Within HSE06 ΔSCF on r2SCAN+rVV10 geometries, a Si atom (in F3Si; bonded to 3 F, and to N of the surface) of reacted SiF4 (split into F3Si (on N and Si) and F (on Si)) on bare β-Si3N4(0001) (coverage 0.67 per nm²) (remark: not checked against measurements; the surface is metastable, as it has a lower form; other products may be lower) is found to have a core-level Si 2p3/2 binding-energy shift (relative to Si bonded to 4 F in gaseous SiF4) of -1.52 eV. Within r2SCAN+rVV10 with HSE06 band edges, a substitutional Ni impurity at the Cd site (NiCd) in Mg3CdTe4 (space group P-43m) (ordered alloy, chemical potentials referenced to the elemental phases) (remark: not checked against measurements) is found to have a formation energy with Fermi level in mid gap of 1.61 eV and a most stable charge with Fermi level in mid gap of 0.00 e.